strontium magnesium platinum silicide SrMg2PtSi [I4mm], substitutional silver impurity at the platinum site (Ag_{Pt}), substituted fraction x = 1/5 | PBEsol | near-Fermi-level density of states (DOS, window half-width ≈ 0.4 eV): 0.439 states/eV per atom
TiSn3S4Te4 [C2], substitutional vanadium impurity at the tin site (next to 2 S and 4 Te), substituted fraction x = 1/6 | r2SCAN | near-Fermi-level density of states (DOS, window half-width ≈ 0.4 eV): 0.381 states/eV per atom
niobium titanium oxide NbTi3O8 [Pmm2] | r2SCAN | near-Fermi-level density of states (DOS, window half-width ≈ 0.4 eV): 0.477 states/eV per atom
Co2Ni3Cu2 [I4mm], neutral Co vacancy (next to 4 Co and 8 Ni), 35-atom cell | PBEsol | near-Fermi-level density of states (DOS, window half-width ≈ 0.4 eV): 1.017 states/eV per atom | spin polarization near the Fermi level: -57.22 % | net magnetic moment of the simulation cell (spin only): 23.51 Bohr magnetons | maximum atom-resolved spin moment: 1.743 Bohr magnetons
Ga2SbS4 [I4/m] | LAK (remark: doubtful: the average over energy may be far from the value at the Fermi level itself, and can even change the other way) | near-Fermi-level density of states (DOS, window half-width ≈ 0.4 eV): 0.378 states/eV per atom
yttrium platinum silicide Y2PtSi3 [Fmmm], neutral platinum vacancy (V_{Pt}), 24-atom supercell | PBEsol | near-Fermi-level density of states (DOS, window half-width ≈ 0.4 eV): 0.374 states/eV per atom
zirconium tantalum aluminum carbide Zr3Ta2AlC2 [P3m1], substitutional zinc impurity at the aluminum site (Zn_{Al}), substituted fraction x = 1/4 | HSE06 | near-Fermi-level density of states (DOS, window half-width ≈ 0.4 eV): 0.502 states/eV per atom
MgSc2CSn [P2/m], substitutional cadmium impurity at the magnesium site (Cd_{Mg}), substituted fraction x = 1/6 | HSE06 | near-Fermi-level density of states (DOS, window half-width ≈ 0.4 eV): 0.112 states/eV per atom
Au4Ag3Al intermetallic [P4/mmm], neutral aluminum-on-gold antisite defect (Al_{Au}) (12-fold site), 32-atom supercell | PBEsol | near-Fermi-level density of states (DOS, window half-width ≈ 0.4 eV): 0.272 states/eV per atom
iridium platinum germanide IrPtGe [F-43m], neutral germanium-on-platinum antisite defect (Ge_{Pt}), 24-atom supercell | rev-vdW-DF2 | near-Fermi-level density of states (DOS, window half-width ≈ 0.4 eV): 0.292 states/eV per atom
CoPtNi2 intermetallic [I4/mmm], substitutional iron impurity at the cobalt site (Fe_{Co}), substituted fraction x = 1/8 | HISS | near-Fermi-level density of states (DOS, window half-width ≈ 0.4 eV): 0.275 states/eV per atom | spin polarization near the Fermi level: -31.16 % | net magnetic moment of the simulation cell (spin only): 35.87 Bohr magnetons | maximum atom-resolved spin moment: 3.567 Bohr magnetons
Pd3Au4AgSn8 [P-3m1] | r2SCAN+D3(BJ)+SOC | near-Fermi-level density of states (DOS, window half-width ≈ 0.4 eV): 0.355 states/eV per atom
Rb2LiCdF6 [Fm-3m], neutral F interstitial, 40-atom cell | PBEsol (remark: doubtful: the average over energy may be far from the value at the Fermi level itself, and can even change the other way) | near-Fermi-level density of states (DOS, window half-width ≈ 0.4 eV): 0.476 states/eV per atom
zirconium iron phosphide ZrFe6P4 [P-6m2], neutral phosphorus vacancy (V_{P}) (9-fold site), 33-atom supercell | r2SCAN (remark: doubtful) | near-Fermi-level density of states (DOS, window half-width ≈ 0.4 eV): 0.539 states/eV per atom | spin polarization near the Fermi level: -38.02 % | net magnetic moment of the simulation cell (spin only): 20.12 Bohr magnetons | maximum atom-resolved spin moment: 2.507 Bohr magnetons
Zr2MnZn intermetallic [P4/mmm], neutral zinc vacancy (V_{Zn}), 32-atom supercell | BLYP | near-Fermi-level density of states (DOS, window half-width ≈ 0.4 eV): 0.947 states/eV per atom
palladium germanide Pd25Ge9 [P-3], substitutional gold impurity at the palladium site (Au_{Pd}) (next to 3 Ge and 9 Pd), substituted fraction x = 1/25 | vdW-DF-cx | near-Fermi-level density of states (DOS, window half-width ≈ 0.4 eV): 0.426 states/eV per atom